According to DFT-r2SCAN, tetragonal thorium scandium silicide Th2ScSi2 [P4/mbm, No. 127] (remark: the magnetic order is undecided) has a largest atomic moment of 0.12 μB, a magnetisation of 0.04 T, a size of the spin polarisation at Fermi level of 8 % and a lead of parallel spins over the best other order of 2 meV per magnetic atom.
According to DFT-r2SCAN, monoclinic gadolinium gallium hafnium nitride Gd2GaHf3N3 [C2/m, No. 12] (remark: the magnetic order is undecided) has a largest atomic moment of 6.95 μB, a magnetisation of 0.00 T, a size of the spin polarisation at Fermi level of 0.00 % and a lead of parallel spins over the best other order of -7 meV per magnetic atom.
At the DFT-r2SCAN level, monoclinic actinium scandium oxide Ac4Sc3O10 [P21/c, No. 14] (remark: the magnetic order is undecided) shows a largest atomic moment of 0.06 μB, a magnetisation of 0.05 T and a size of the spin polarisation at Fermi level of 98 %.
According to DFT-r2SCAN, Ca7Mn16BeAs16 [Cm] has a largest atomic moment of 4.12 μB, a magnetisation of 0.00 T and a lead of parallel spins over the best other order of -309 meV per magnetic atom.
According to DFT-HSE06, triclinic hafnium titanium tungsten oxide Hf4Ti11WO32 [P1, No. 1] (remark: the magnetic order is undecided) has a largest atomic moment of 0.76 μB and a magnetisation of 0.05 T.
At the DFT-r2SCAN level, monoclinic barium calcium cobalt nitride BaCaCoN2 [C2/m, No. 12] shows a largest atomic moment of 1.62 μB, a magnetisation of 0.00 T and a lead of parallel spins over the best other order of -133 meV per magnetic atom.
At the DFT-PBEsol level, tetragonal nickel indium aluminum telluride Ni12In2AlTe2 [I4mm, No. 107] (remark: the magnetic order is undecided) shows a largest atomic moment of 0.34 μB, a magnetisation of 0.06 T, a size of the spin polarisation at Fermi level of 28 % and a lead of parallel spins over the best other order of 0.0 meV per magnetic atom.
At the DFT-HSE06 level, orthorhombic FeMg5GeO8 [Immm, No. 71] shows a largest atomic moment of 3.45 μB, a magnetisation of 0.00 T and a lead of parallel spins over the best other order of -6.7 meV per magnetic atom.
According to DFT-r2SCAN, tetragonal chromium ruthenium germanide Cr3Ru2Ge2 [P4/mmm, No. 123] (remark: the magnetic order is undecided) has a largest atomic moment of 2.59 μB, a magnetisation of 0.27 T, a size of the spin polarisation at Fermi level of 71 % and a lead of parallel spins over the best other order of -200 meV per magnetic atom.
At the r2SCAN+U level, monoclinic Sc3FeNiLi3O8 [P2, No. 3] (remark: the magnetic order is undecided) shows a largest atomic moment of 3.40 μB, a magnetisation of 0.15 T and a lead of parallel spins over the best other order of -64 meV per magnetic atom.
According to DFT-r2SCAN, rhombohedral La3AsN [R-3, No. 148] (remark: the magnetic order is undecided) has a largest atomic moment of 0.13 μB, a magnetisation of 0.13 T and a size of the spin polarisation at Fermi level of 37 %.
According to r2SCAN+rVV10, Ra7Ti8O24 [Pm-3m] (remark: the magnetic order is undecided) has a largest atomic moment of 0.12 μB, a magnetisation of 0.04 T, a size of the spin polarisation at Fermi level of 94 % and a lead of parallel spins over the best other order of 2 meV per magnetic atom.